Calculations on 1-octanethiol adsorbed on methylated amorphous SiO2 with 2.8 × 10¹⁴ Si-CH3/cm² and 1.4 × 10¹⁴ OH/cm² (SiOCH model) (cell footprint 2.90 nm²) with rev-vdW-DF2//r2SCAN+rVV10 (remark: not checked against measurements; one patch of a glass that a learned potential made; the slab may have a lower form) yield an adsorption energy for molecular (undissociated) adsorption, negative if favourable of -0.84 eV.